monoclinic Ni5SrP2 (C2/m) by r2SCAN meta-GGA => density 6.60 g/cm³, energy above competing phases 70 meV/atom, cohesive energy 4.53 eV/atom, states at Fermi level 0.71 per eV per atom